When the reaction Rh(acac)(CO)2* → Rh(CO)2* + acac* on Rh(111) precovered with 3.8 CO per nm² (1.57 nm² cell, acac: acetylacetonate) is calculated with RPBE//rev-vdW-DF2, the Ea from the adsorbed reactant is 1.14 eV, the saddle-point energy with respect to the gaseous reactant is 0.58 eV and the transition-state energy relative to that on the clean surface, both referenced to the gas phase is 0.35 eV.